Computed values

Crystal  Space group  System  Method  Remark  Result
CaAsN  P2_1/m, No. 11  -  PBE0-1/3  -  calculated widest gap near the Fermi level 0.835 eV; calculated gap between filled and empty levels 0.835 eV
Sc2ZnN  Cmcm, No. 63  -  r2SCAN  -  calculated band gap 0.0 eV
In3GaAl2P6  Cm, No. 8  neutral vacant P site (Va(P)) (site 6 of 6), calculated in a cell of 36 atoms  r2SCAN  -  net spin moment of the cell 1 μB; largest spin moment on one atom 0.089 μB
Fe8Pt  I4/mmm, No. 139  -  PET-OMat-S (machine-learned potential)  -  formation energy 0.0 eV/atom
ZnAlGaSiAs4  I-4, No. 82  -  rSCAN  -  formation energy -0.4 eV/atom
Hg2Ge2P3As  C2, No. 5  Si-for-P substitution (Si(P)) (site 2 of 2), substitution level 1/12  r²SCAN+rVV10  -  substitution energy 1.0 eV
CoPS(100) surface  P2_1/c, No. 14  film 10.7 angstroms in thickness  r²SCAN+rVV10  -  electron affinity 4.7 eV
Ga4PAs2Sb  P3m1, No. 156  Sn-for-Sb substitution (Sn(Sb)) (site 1 of 2), substitution level 1/6  HSE06  -  substitution energy 0.7 eV
Ca4CoNiO6  C2/m, No. 12  -  r2SCAN  doubtful: the cells may be in different spin or electronic states, so their differences needn't come from the stated change  volume 12 Å³/atom
Li2MgIn(110) surface  Fm-3m, No. 225  film 7.0 angstroms in thickness  r²SCAN+SOC  -  work function 3.7 eV
Sc3Sb2S(10-10) surface  P-3m1, No. 164  film 13.6 angstroms in thickness  r2SCAN  -  density of states within about 0.2 eV of the Fermi level 0.417 states/eV per atom
Sc2MoGa5  I4mm, No. 107  -  r2SCAN  -  calculated band gap 0.0 eV
Hf4SiP  P4/mcc  -  r2SCAN  -  lattice constant a 6.443 Å; lattice constant c 5.222 Å; density 11.84 g/cm³; mean distance to the nearest neighbour 2.695 Å; shortest distance between two atoms 2.611 Å
L12 FePd3  Pm-3m  Y substituting for Pd, 1 in 24  PBEsol  doubtful  net spin moment of the cell 31.76 μB
V5Al4  I4/mmm, No. 139  -  PBEsol  -  formation energy -0.2 eV/atom
Sc4Pd2AuIn(11-20) surface  R-3m, No. 166  film 7.1 angstroms in thickness  HSE06  doubtful: it includes the strain energy of another functional's geometry  surface energy 1.2 J/m2